{"compound": "breaking of the silicon-silicon bond in Si(SiH3)2F-SiH3 (a molecular model of silicon) by the F⁻ ion in water", "system": "extra explicit waters: 3, etchant: 1 M, mechanism: associative", "method": "ωB97M-V/C-PCM//B3LYP-D4", "remark": "this method missed its lab check; no saddle was found, so a constrained structure stands in for it", "Gibbs energy of the first transition state relative to the separated reactants (Si-F forms, 25 °C) [kJ/mol]": 38.6, "Gibbs energy of the second transition state relative to the separated reactants (Si-Si breaks, 25 °C) [kJ/mol]": 54.3}
{"compound": "hydrolytic cleavage of the boron–nitrogen bond of the SiBN model compound B(OH)2-NHSiH3 by H2O in an aqueous medium", "system": "+3 explicit H2O, pure H2O, associative", "method": "r²SCAN-D4/SMD//B3LYP-D4", "remark": "this method missed its lab check; in ωB97M-V/SMD it lies below a neighboring minimum, so is no barrier from that side", "Gibbs energy of the first transition state relative to the separated reactants (B-O forms, 25 °C) [kJ/mol]": 61.9}